First-principles data

Q: What does DFT-PBEsol give for the band of the O-H stretch of weakly hydrogen-bonded OH bonded to Si (one mode per cell) at the reacting site after the step O-H* + O-Hf(NEtMe)3* → (O)2Hf(NEtMe)2* + HNEtMe (earlier: Hf(NEtMe)4 binds at O-H and loses NEtMe as HNEtMe) on amorphous SiO₂ surface model (OH coverage = 4.1 nm⁻²) (cell area 1.5 nm²) (remark: one small patch, and a learned potential made the glass; the product may have lower forms)?
A: The ⟨d⟩ of the stretching bonds is 0.977 angstrom.